{"formula": "NiSb", "sg": "F-43m", "xc": "LDA", "density of states within about 0.2 eV of the Fermi level [states/eV per atom]": 0.770, "mean Fermi velocity [10⁵ m/s]": 7.276, "energy relative to the P63/mmc structure [meV/atom]": 545.7}
{"formula": "MoReS4", "sg": "P-6m2", "case": "at 6 GPa", "xc": "PBE+D3(BJ)", "density of states within about 0.2 eV of the Fermi level [states/eV per atom]": 0.458}